Computed values

Crystal & System & Theory & Remark & Initial-state Zn 1s core-level binding energy shift relative to the Zn average in the defect-free film [eV] & ΔE$_{B}$(Zn 1s, initial state) with respect to the same site in the defect-free cell [eV] \\
\hline
a-InZnO (In:Zn = 1:5) & Zn atom (neighbours O at 1.91, 1.94 and 1.96 Å; H at 1.67 Å; nearest metal Zn at 2.76 Å; 1.67 Å from the defect) at interstitial H (charge -1; as H on metal; nearest metals Zn at 1.7 Å, Zn at 1.7 Å, Zn at 1.9 Å, Zn at 3.1 Å and Zn at 3.2 Å) & DFT-r2SCAN & not checked against measurements; a learned potential made the glass; usually not the lowest form at this charge; without the cell's charged background, about 0.2 eV higher per unit of positive charge; with the core hole its sign may differ & 0.88 & 0.81 \\
a-GaZnO (Ga:Zn = 1:2) & Zn atom (bonded to 4 O; 2.47 Å from the defect) at interstitial H (charge +1; as a hydroxyl; nearest metals Zn at 2.4 Å, Zn at 2.5 Å, Zn at 2.6 Å, Zn at 3.2 Å and Zn at 3.2 Å) & DFT-r2SCAN & not checked against measurements; a learned potential made the glass; without the cell's charged background, about 0.2 eV higher per unit of positive charge; with the core hole its sign may differ & 0.17 & 0.15 \\
a-InGaZnO (In:Ga:Zn = 1:3:6) & Zn atom (bonded to 4 O; 3.38 Å from the defect) at interstitial H (charge -1; as a hydroxyl; nearest metals Zn at 2.4 Å, Ga at 2.4 Å, Ga at 2.6 Å, Ga at 2.8 Å and Zn at 3.1 Å) & DFT-r2SCAN & not checked against measurements; a learned potential made the glass; metals trap two of the electrons, and in HSE06 such forms are almost never as stable as charge +1; without the cell's charged background, about 0.2 eV higher per unit of positive charge; with the core hole its sign may differ & 0.31 & 0.08 \\
a-InGaZnO (In:Ga:Zn = 2:1:3) & Zn atom (bonded to 4 O and 1 H; to 4 O without the defect; 2.22 Å from the defect) at an O vacancy with one H 3.7 Å away (charge +1; as H on metal; the missing O was bonded to 3 In and 2 Zn; the metals nearest to the vacant site are Zn at 2.2 Å, In at 2.2 Å, In at 2.3 Å, In at 2.5 Å and Zn at 2.5 Å) & DFT-r2SCAN & not checked against measurements; a learned potential made the glass; without the cell's charged background, about 0.2 eV higher per unit of positive charge; with the core hole its sign may differ & -0.35 & 0.07 \\
a-GaZnO (Ga:Zn = 1:1) & Zn atom (bonded to 4 O; 3.01 Å from the defect) at an O vacancy holding two H (charge 0; as two H on metals; the missing O was bonded to 2 Ga and 1 Zn; nearest metals Ga at 1.7 Å, Ga at 2.0 Å, Zn at 2.4 Å, Zn at 3.0 Å and Zn at 3.3 Å) & DFT-r2SCAN & not checked against measurements; a learned potential made the glass; with the core hole its sign may differ & -0.06 & 0.14 \\
amorphous In-Zn oxide (In:Zn = 1:2) & Zn atom (bonded to 4 O; 3.63 Å from the defect) at an O vacancy holding one H (charge +1; as H on metal; the missing O was bonded to 2 In and 2 Zn; nearest metals Zn at 1.9 Å, In at 2.1 Å, In at 2.2 Å, Zn at 2.7 Å and Zn at 3.4 Å) & DFT-r2SCAN & not checked against measurements; a learned potential made the glass; includes a lasting rearrangement of the glass; without the cell's charged background, about 0.2 eV higher per unit of positive charge; with the core hole its sign may differ & -0.14 & 0.03 \\
a-InZnO (In:Zn = 1:3) & Zn atom (bonded to 4 O; 3.69 Å from the defect) at an O vacancy holding one H (charge +1; as H on metal; the missing O was bonded to 4 Zn; nearest metals Zn at 1.9 Å, Zn at 2.0 Å, Zn at 2.0 Å, Zn at 3.0 Å and Zn at 3.5 Å) & DFT-r2SCAN & not checked against measurements; a learned potential made the glass; without the cell's charged background, about 0.2 eV higher per unit of positive charge; with the core hole its sign may differ & 0.30 & 0.28 \\
a-GaZnO (Ga:Zn = 1:5) & Zn atom (bonded to 4 O; 3.23 Å from the defect) at an O vacancy holding one H (charge -1; as H on metal; the missing O was bonded to 1 Ga and 2 Zn; nearest metals Ga at 1.5 Å, Zn at 1.5 Å, Zn at 1.9 Å, Zn at 3.1 Å and Zn at 3.2 Å) & DFT-r2SCAN & not checked against measurements; a learned potential made the glass; it may ionize in a larger cell; metals trap two of the electrons, and in HSE06 such forms are almost never as stable as charge +1; without the cell's charged background, about 0.2 eV higher per unit of positive charge; with the core hole its sign may differ & -0.77 & -0.20 \\